Computed values

According to RPBE ΔSCF on r2SCAN+rVV10 geometries, a surface Cu atom (bonded to 9 Cu, and to Cl of the adsorbate; level with the adsorbate-free surface's top heavy atom; one of 3 alike) beside reacted SiCl2 (split into ClSi (on Cu) and Cl (on Cu)) on bare Cu(111) (coverage 1.14 per nm²) (remark: its lab check passed, but had no case like this; other products may be lower) has a Cu 2p3/2 binding energy (referenced to the Fermi level, calibrated to one measured line) of 932.57 eV and a Cu 2p3/2 BE shift from the substrate signal of -0.24 eV.
According to PBEsol ΔSCF on r2SCAN+rVV10 geometries, a Cu atom (in C5H7CuO2; bonded to O, and to 3 Ru of the surface) of the adsorbed product of the step Cu(acac)2 → Cu(acac)* + acac* on bare Ru(0001) slab (adsorption density 0.99 nm⁻²) (remark: its lab check passed, but had no case like this; its calibration, in a metal, may not carry over; the product may have lower forms; less sure for a transition metal in a compound) has a Cu 2p3/2 binding energy (referenced to the Fermi level, calibrated to one measured line) of 932.10 eV.